compound	space group	theory	average DOS within approximately ±0.2 eV of the Fermi level [states/eV per atom]	spin polarisation near the Fermi level [%]	largest local magnetic moment (spin contribution) [Bohr magnetons]
W-Co-Cu compound W2Co3Cu	R-3m, no. 166	mBEEF	0.839	-2.00	1.716